Calculated properties

Compound; Space group; System; Method; Remark; ⟨v_F⟩ [×10⁵ m/s]
NbRhSi; Pnma; r2SCAN structure, axes b < a < c; HSE06; -; 3.78
intermetallic NaHg2; P6/mmm; r2SCAN-relaxed structure; r2SCAN; the lattice has imaginary phonons at 295 K in one or more functionals; 11.4
WCoB; Pnma; r2SCAN structure, axes b < a < c; HSE06; -; 4.09
Ni2Si; Pnma; r2SCAN structure, axes b < a < c; HSE06; -; 6.52
AgTe3 (silver telluride); Im-3m; r2SCAN-relaxed structure; HSE06; "without dispersion, so weakly bound layers or chains may lie too far apart; the lattice has imaginary phonons at 295 K in one or more functionals"; 12.3
OsO2 (osmium oxide); P4_2/mnm; r2SCAN-relaxed structure; HSE06; -; 6.08
intermetallic Mg3Au; P6_3/mmc; r2SCAN-relaxed structure; HSE06; -; 11.0
AlTi4N3 MAX phase; -; r2SCAN-relaxed structure; LAK; -; 3.26
ZrCuGe (zirconium copper germanide); Pnma; DFT-r2SCAN optimised structure, b_0 < a_0 < c_0; PBEsol; -; 3.61
α-AuSe; C2/m; r2SCAN structure, axes b < c < a; r2SCAN; without dispersion, so weakly bound layers or chains may lie too far apart; 4.59
ScCoB4 (scandium cobalt boride); Pbam; after r2SCAN structural relaxation, unit cell with c < a < b; r2SCAN; -; 3.11
Ni5Sb2 (nickel antimonide); C2/m; r2SCAN-optimized geometry with lattice parameters b < c < a; PBEsol; -; 3.56
Heusler LiPd2Ge; Fm-3m; r2SCAN structure; r2SCAN; the lattice has imaginary phonons at 295 K in one or more functionals; 8.37
LuCu2Si2 (lutetium copper silicide); I4/mmm; r2SCAN-relaxed structure; LAK; -; 8.91
Zr3Al4C6; R-3m; r2SCAN structure; PBEsol; -; 5.04
TaRhP; Pnma; r2SCAN structure, axes b < a < c; HSE06; -; 4.00